DFT results

| compound | space group | system | method | remark | result |
|---|---|---|---|---|---|
| InGaZnO4 | P2/m | N on O's site next to Sn on Ga's site, with its cations ordered, in its lowest form at each charge | DD-r²SCAN | its two charges lie on unlike sites or axes; not checked against measurements | trap level E_t − E_v (+/0) 1.99 eV; pressure coefficient of ε(+1/0) − E_V -15 meV/GPa; pressure coefficient of the energy separation from the (+1/0) level up to the CBM 38 meV/GPa |
| elementary step cyclo[C(CH(CH₃)₂)CHCHC(CH₂)CHCH]* -> cyclo[C(C(CH₃)₂)CHCHC(CH₂)CHCH]* + H* on the Ru(0001) surface | - | - | r²SCAN+rVV10//rev-vdW-DF2 | the same calculation in rev-vdW-DF2 missed its lab check | energy barrier for the surface reaction from the adsorbed initial state 0.45 eV |
| supported W_3 cluster on bare GaN(10-10) | - | energetically best arrangement flat on the substrate | r²SCAN+rVV10 | - | shortest W-W internuclear distance in the cluster 2.34 Å; shortest interatomic distance to N in the surface 2.00 Å; sum of the Bader charges of the cluster atoms 0.91 e; sum of the Hirshfeld spin moments of the cluster atoms 1.7 μ_B; adhesion energy relative to the free cluster frozen in its supported geometry (positive = bound) 7.68 eV |
| 3C-SiC | F-43m | N interstitial defect, 3C polytype, charge +2, spin 1/2, about C2v symmetry, nucleus: Si with 3 C at 1.83 to 1.86 Å and 1 N at 1.85 Å, 1.85 Å from the atom with the most spin, mean of 2 alike | HSE06 hybrid DFT | the isotropic part lacks core polarization | A_iso(²⁹Si) 10.6 MHz; anisotropic ²⁹Si hyperfine constant b (A∥ = a + 2b) -0.21 MHz |
| non-crystalline HfSiO₄ | - | reaction Si-O + H2 → Si-H + H-O of one molecule with one Si-O bond, attack on Si with 4 O ligands, at one bond of length 1.62 Å selected for a low TS, leaving O attached to 1 Si and 2 Hf at 98° and 155° relative to the bond | transition-state theory on r²SCAN+rVV10 | not checked against measurements; a learned potential made the glass; other bonds change too; the search is unsure in glasses with a metal; the attacked bond doesn't fully break; no tunnelling or back reaction | log10 of the reaction rate constant k in s⁻¹ at 400 °C, starting from the molecular precursor state beside the bond 3.1; log10 per-bond rate (s⁻¹, equilibrated with 1 bar of gas, 400 °C) -4.8; log10 of the reaction rate constant k in s⁻¹ at 900 °C, starting from the molecular precursor state beside the bond 7.0; log10 per-bond rate (s⁻¹, equilibrated with 1 bar of gas, 900 °C) 0.0 |
| hydroxylated m-HfO₂(-111) slab with 2.3 singly coordinated and 2.3 bridge-bonded OH groups per nm² of surface | - | F atom (in F5W; bonded to W, and to Hf of the surface; F-W 2.11 Å, F-surface Hf 2.09 Å) of the adsorbed product of the step O-H* + WF6 → O-WF5* + HF, adsorbed at a surface density of 0.76 × 10¹⁴ per cm² | HSE06 ΔSCF on r²SCAN+rVV10 geometries | its lab check passed, but had no case like this; the product may have lower forms | F 1s binding energy (referenced to the vacuum level of the adsorbate-free surface, calibrated to one measured line) 690.27 eV |
| bixbyite In2O3 | Ia-3 | C on O's site, charge -1, 1 unpaired electron | HSE06 hybrid DFT | - | 4th shortest C–In interatomic distance 2.36 Å; k_stretch(C–In) for the 4th nearest In 2.2 eV/Å² |
| α-Al₂O₃ | R-3c | H interstitial defect paired with F replacing O, charge +1, spin 1/2, about C1 symmetry, nucleus: O with 4 Al at 1.86 to 2.00 Å and 1 H at 2.00 Å, 2.0 Å from the atom with the most spin | HSE06 hybrid DFT | this charge is never the stable one | site-projected net spin of p character (PAW sphere) 0.055 electrons |